DFT results

hexagonal TiBC (space group P63/mmc) / PET-OMat-S (machine-learned potential) / c44: 153.6 GPa / VRH Poisson's ratio: 0.238 / vL (polycrystal): 9.507 km s⁻¹ / polycrystalline transverse sound velocity: 5.573 km s⁻¹ / Debye temperature from elastic constants: 915.7 K
trigonal Ti4Ga2CN (space group P-3m1) / PET-MAD-S 1.6 (machine-learned potential) / c44: 123.7 GPa / VRH Poisson's ratio: 0.180 / vL (polycrystal): 7.144 km s⁻¹ / polycrystalline transverse sound velocity: 4.464 km s⁻¹ / Debye temperature from elastic constants: 617.8 K